formula, symmetry, method, result
TaNbSn, "Cmcm, No. 63", DFT (r2SCAN), density 11.40 g/cm³; energy above competing phases 34 meV/atom; cohesive energy 5.95 eV/atom; states at Fermi level 0.38 per eV per atom
Cs₃CaF₅, "Immm, No. 71", DFT (r2SCAN), density 4.28 g/cm³; energy above competing phases 19 meV/atom; cohesive energy 4.28 eV/atom
NiCuSb₂, "P-3m1, No. 164", DFT (r2SCAN), density 8.31 g/cm³; energy above competing phases 14 meV/atom; cohesive energy 3.54 eV/atom; states at Fermi level 0.35 per eV per atom
CaPt₄Si₄, "I4/m, No. 87", DFT (r2SCAN), density 9.70 g/cm³; energy above competing phases 23 meV/atom; cohesive energy 5.68 eV/atom; states at Fermi level 0.19 per eV per atom